Simulation summary

RuAuZn2 [P4/mmm], neutral Au vacancy, 32-atom cell, from the pure elements
functional: HSE06
remark: doubtful: it includes the strain energy of another functional's geometry
defect formation energy: 1.41 eV

HfTi2N3 [P4/nmm], neutral Hf vacancy, 48-atom cell, from the pure elements
functional: r²SCAN
defect formation energy: 2.24 eV

Sc3PdO [Cmcm], neutral Sc vacancy (14-fold site), 30-atom cell, from the pure elements
functional: HSE06
remark: doubtful: it includes the strain energy of another functional's geometry
defect formation energy: 2.34 eV

Bi4As3 [R-3m], neutral interstitial As, 28-atom cell, Bi-rich
functional: SevenNet-0 (machine-learned potential)
defect formation energy: 0.56 eV

In4GaAlP6 [P3m1], neutral In vacancy (site 1 of 4), 48-atom cell, from the pure elements
functional: MS-B86bl
remark: doubtful: it includes the strain energy of another functional's geometry
defect formation energy: 3.88 eV

Hf6TiC5N2 [Cm], neutral C vacancy (site 1 of 5), 42-atom cell, from the pure elements
functional: r2SCAN+rVV10
remark: doubtful: it includes the strain energy of another functional's geometry
defect formation energy: 1.63 eV

SrNiSn2Ge [I4mm], neutral Sr vacancy, 25-atom cell, from the pure elements
functional: r²SCAN
defect formation energy: 3.02 eV

PtNi6Sn [P-6m2], neutral O in an interstitial position, 24-atom cell, from the pure elements
functional: r²SCAN
defect formation energy: 0.99 eV

InGaAl4Sb6 [Pm], neutral Ga vacancy, 48-atom cell, from the pure elements
functional: PBEsol
remark: doubtful
defect formation energy: 1.97 eV

InSbSeTe2, neutral Te vacancy (next to 3 In) in a sheet, 35-atom cell, from the pure elements
functional: HSE06
remark: doubtful: the k-mesh, or the interpolation on it, may be too coarse
defect formation energy: 1.09 eV

Mo3RuFe8 [P3m1], neutral Mo vacancy (next to 12 Fe and 4 Mo), 36-atom cell, from the pure elements
functional: r2SCAN+rVV10
remark: doubtful: it includes the strain energy of another functional's geometry
defect formation energy: 3.35 eV

CrFe2GaC [P4/mmm], neutral Fe-on-Cr antisite, 30-atom cell, from the pure elements
functional: r²SCAN
defect formation energy: 0.28 eV

Ru3CuAl6 [Amm2], neutral Al-on-Ru antisite (next to 9 Al, 4 Cu and 1 Ru), 30-atom cell, from the pure elements
functional: PBEsol
defect formation energy: 1.50 eV

LaRh6Se8 [R-3], neutral Se vacancy (3-fold site), 30-atom cell, from the pure elements
functional: r2SCAN+SOC
remark: doubtful: it includes the strain energy of another functional's geometry
defect formation energy: 2.19 eV

Sc8C3N [R-3m], neutral H in an interstitial position, 48-atom cell, from the pure elements
functional: PBEsol
defect formation energy: -1.16 eV

ordered Sn0.0625Ge0.0625Si0.875 [R3m], neutral Si vacancy (site 7 of 14), 48-atom cell, from the pure elements
functional: LDA
remark: doubtful: it includes the strain energy of another functional's geometry
defect formation energy: 3.73 eV

Y2Pd3CuGa4 [P-4m2], neutral Y-on-Pd antisite (4-fold site), 30-atom cell, from the pure elements
functional: BEEF-vdW
remark: doubtful: it includes the strain energy of another functional's geometry
defect formation energy: 1.96 eV

Pt4InP [P4/mmm], neutral P-on-In antisite, 24-atom cell, from the pure elements
functional: PBEsol
defect formation energy: 1.06 eV

Pb7F12Cl2 [P-6], neutral F vacancy (7-fold site), 42-atom cell, from the pure elements
functional: r2SCAN+rVV10
defect formation energy: 5.26 eV

ordered Ir3In0.5Al0.5 [P4/mmm], neutral In vacancy, 32-atom cell, from the pure elements
functional: PET-OMat-S (machine-learned potential)
defect formation energy: 1.96 eV

PbCdSn2S4 [Pm], neutral S vacancy (next to 4 Pb and 2 Sn), 32-atom cell, from the pure elements
functional: LDA
remark: doubtful: it includes the strain energy of another functional's geometry
defect formation energy: 2.29 eV

Pt4Ni3 [R3], neutral Pt-on-Ni antisite, 28-atom cell, Pt-rich
functional: PBEsol
defect formation energy: 0.04 eV

Zr6CI12 [R-3], neutral H interstitial, 38-atom cell, from the pure elements
functional: MACE-MPA-0 (machine-learned potential)
defect formation energy: -0.05 eV

LuRhSn [P31m], neutral Lu vacancy, 27-atom cell, from the pure elements
functional: HSE06
remark: doubtful: it includes the strain energy of another functional's geometry
defect formation energy: 3.92 eV

ordered In0.25Al0.75As [I2_12_12_1], neutral As vacancy (next to 4 Al), 32-atom cell, from the pure elements
functional: HSE06
remark: doubtful: it includes the strain energy of another functional's geometry
defect formation energy: 4.52 eV

ZrNiSi [Pnma], neutral Si vacancy, 24-atom cell, from the pure elements
functional: MS-PBEl
remark: doubtful: it includes the strain energy of another functional's geometry
defect formation energy: 3.55 eV

SrMg4La [F-43m], neutral O interstitial, 24-atom cell, from the pure elements
functional: r2SCAN+D3(BJ)-ATM
defect formation energy: -4.93 eV

Ti2Si3 [P63/mmc], neutral Si vacancy (7-fold site), 40-atom cell, Si-rich
functional: HSE06
remark: doubtful: it includes the strain energy of another functional's geometry
defect formation energy: 2.27 eV

Ta2CN [Cmc2_1], neutral Ta vacancy, 32-atom cell, from the pure elements
functional: PBEsol
defect formation energy: 4.47 eV

SrNi2Ge [P6_3/mmc], neutral Ni vacancy, 32-atom cell, from the pure elements
functional: MACE-MPA-0 (machine-learned potential)
defect formation energy: 0.55 eV

Cd2Zn3S5 [Cm], neutral S vacancy (site 2 of 5), 30-atom cell, from the pure elements
functional: HSE06
remark: doubtful: it includes the strain energy of another functional's geometry
defect formation energy: 3.51 eV

KTe3O6F [R-3], neutral K vacancy, 44-atom cell, from the pure elements
functional: BEEF-vdW
remark: doubtful: it includes the strain energy of another functional's geometry
defect formation energy: 4.88 eV